DFT results

With rev-vdW-DF2, we obtain for BH* on Cu(111) a shortest interfacial B–Cu bond, adsorbate B to surface Cu of 2.02 Å and a B–H bond length in the adsorbate of 1.20 Å.